GdRhIn2 (Cmcm); DFT (r2SCAN); field gradient Vzz (In): 8.20 ×10²¹ V/m²; field gradient's asymmetry (In): 0.17; quadrupole coupling size (In): 153 MHz; highest NQR line (In): 25.5 MHz
SmTaO$_4$ (samarium tantalum oxide) (P2/c); DFT (r2SCAN); field gradient Vzz (Ta): -28.9 ×10²¹ V/m²; field gradient's asymmetry (Ta): 0.24; quadrupole coupling size (Ta): 2213 MHz; highest NQR line (Ta): 471 MHz
Sr$_4$PdPt$_3$ intermetallic (Pmm2); DFT (r2SCAN); field gradient Vzz (Pd): 7.47 ×10²¹ V/m²; field gradient's asymmetry (Pd): 0.39; quadrupole coupling size (Pd): 119 MHz; highest NQR line (Pd): 34.8 MHz
Li2BaCd2Ge2 (R-3m); DFT (r2SCAN); field gradient Vzz (Li): -0.05 ×10²¹ V/m²; field gradient's asymmetry (Li): 0.00; quadrupole coupling size (Li): 0.048 MHz; highest NQR line (Li): 0.024 MHz; field gradient Vzz (Ba): -0.97 ×10²¹ V/m²; field gradient's asymmetry (Ba): 0.00
LiPdGa (P-3m1); DFT (r2SCAN); field gradient Vzz (Ga): -2.43 ×10²¹ V/m²; field gradient's asymmetry (Ga): 0.00; quadrupole coupling size (Ga): 10.1 MHz; highest NQR line (Ga): 5.03 MHz
La6RuRh (R-3); DFT (r2SCAN); field gradient Vzz (La): -6.39 ×10²¹ V/m²; field gradient's asymmetry (La): 0.36; quadrupole coupling size (La): 31.8 MHz; highest NQR line (La): 6.73 MHz; field gradient Vzz (Ru): -0.09 ×10²¹ V/m²; field gradient's asymmetry (Ru): 0.00
PbS$_3$O$_{10}$ (Pbcn); DFT (r2SCAN); field gradient Vzz (Pb): 5.11 ×10²¹ V/m²; field gradient's asymmetry (Pb): 0.50
V$_5$WMo$_2$ intermetallic (Pbam); DFT (r2SCAN); field gradient Vzz (W): 8.16 ×10²¹ V/m²; field gradient's asymmetry (W): 0.79; field gradient Vzz (Mo): -5.95 ×10²¹ V/m²; field gradient's asymmetry (Mo): 0.74; quadrupole coupling size (Mo): 3.16 MHz; highest NQR line (Mo): 0.873 MHz
Sr2RuAgN (P4/mmm); DFT (r2SCAN); field gradient Vzz (Sr): -9.66 ×10²¹ V/m²; field gradient's asymmetry (Sr): 0.34; quadrupole coupling size (Sr): 71.3 MHz; highest NQR line (Sr): 11.8 MHz; field gradient Vzz (Ru): -21.2 ×10²¹ V/m²; field gradient's asymmetry (Ru): 0.00
CaZn$_2$Ga$_3$ intermetallic (Immm); DFT (r2SCAN); field gradient Vzz (Ca): 1.03 ×10²¹ V/m²; field gradient's asymmetry (Ca): 0.58; quadrupole coupling size (Ca): 1.02 MHz; highest NQR line (Ca): 0.210 MHz
TlH2F3 (C2/c); DFT (r2SCAN); field gradient Vzz (Tl): 6.30 ×10²¹ V/m²; field gradient's asymmetry (Tl): 0.15; field gradient Vzz (H): 1.72 ×10²¹ V/m²; field gradient's asymmetry (H): 0.05; quadrupole coupling size (H): 0.119 MHz; highest NQR line (H): 0.091 MHz
MnPF (P-1); DFT (r2SCAN); field gradient Vzz (F): -5.24 ×10²¹ V/m²; field gradient's asymmetry (F): 0.41
La$_2$Ag$_4$Zn$_3$ intermetallic (Fmmm); DFT (r2SCAN); field gradient Vzz (La): -2.32 ×10²¹ V/m²; field gradient's asymmetry (La): 0.70; quadrupole coupling size (La): 11.5 MHz; highest NQR line (La): 2.34 MHz; field gradient Vzz (Ag): -4.59 ×10²¹ V/m²; field gradient's asymmetry (Ag): 0.41
Tl$_2$YUS$_4$ (thallium yttrium uranium sulfide) (P2/m); r2SCAN+rVV10; field gradient Vzz (Y): 1.82 ×10²¹ V/m²; field gradient's asymmetry (Y): 0.13
Sc$_2$Pd$_3$Si$_2$ (scandium palladium silicide) (Pbam); DFT (r2SCAN); field gradient Vzz (Sc): 1.75 ×10²¹ V/m²; field gradient's asymmetry (Sc): 0.77; quadrupole coupling size (Sc): 9.29 MHz; highest NQR line (Sc): 1.86 MHz; field gradient Vzz (Si): -2.22 ×10²¹ V/m²; field gradient's asymmetry (Si): 0.84
RbAg$_2$ZnF$_5$ (rubidium silver zinc fluoride) (Immm); DFT (r2SCAN); field gradient Vzz (Zn): -0.94 ×10²¹ V/m²; field gradient's asymmetry (Zn): 0.21; quadrupole coupling size (Zn): 2.77 MHz; highest NQR line (Zn): 0.822 MHz
Y$_3$ScS$_6$ (yttrium scandium sulfide) (P2$_1$/m); DFT (r2SCAN); field gradient Vzz (Sc): 1.33 ×10²¹ V/m²; field gradient's asymmetry (Sc): 0.73; quadrupole coupling size (Sc): 7.10 MHz; highest NQR line (Sc): 1.44 MHz
Ti4MnRh (P4/mmm); DFT (r2SCAN); field gradient Vzz (Mn): 1.39 ×10²¹ V/m²; field gradient's asymmetry (Mn): 0.00; quadrupole coupling size (Mn): 11.1 MHz; highest NQR line (Mn): 3.32 MHz; field gradient Vzz (Rh): -1.39 ×10²¹ V/m²; field gradient's asymmetry (Rh): 0.00
Ti$_5$ZnIn$_2$ intermetallic (I4/mmm); DFT (r2SCAN); field gradient Vzz (Zn): -0.27 ×10²¹ V/m²; field gradient's asymmetry (Zn): 0.00; quadrupole coupling size (Zn): 0.809 MHz; highest NQR line (Zn): 0.243 MHz; field gradient Vzz (In): -12.4 ×10²¹ V/m²; field gradient's asymmetry (In): 0.00
Ti4Cu2In5 (P2/m); DFT (r2SCAN); field gradient Vzz (Cu): 3.51 ×10²¹ V/m²; field gradient's asymmetry (Cu): 0.47; quadrupole coupling size (Cu): 18.7 MHz; highest NQR line (Cu): 9.69 MHz
Ba$_4$InIr$_3$O$_{12}$ (barium indium iridium oxide) (C2/m); DFT (r2SCAN); field gradient Vzz (In): 0.88 ×10²¹ V/m²; field gradient's asymmetry (In): 0.47; quadrupole coupling size (In): 16.4 MHz; highest NQR line (In): 2.69 MHz
CuAlSeS (Cc); DFT (r2SCAN); field gradient Vzz (Cu): 1.75 ×10²¹ V/m²; field gradient's asymmetry (Cu): 0.55; quadrupole coupling size (Cu): 9.31 MHz; highest NQR line (Cu): 4.88 MHz; field gradient Vzz (Al): -0.35 ×10²¹ V/m²; field gradient's asymmetry (Al): 0.35
LiBa$_2$AsO (P2$_1$/m); r2SCAN+rVV10; field gradient Vzz (Li): 0.43 ×10²¹ V/m²; field gradient's asymmetry (Li): 0.78; quadrupole coupling size (Li): 0.416 MHz; highest NQR line (Li): 0.228 MHz; field gradient Vzz (As): -3.56 ×10²¹ V/m²; field gradient's asymmetry (As): 0.82
RaBi6O4(PO4)4 (P-1); DFT (r2SCAN); field gradient Vzz (Ra): -9.69 ×10²¹ V/m²; field gradient's asymmetry (Ra): 0.80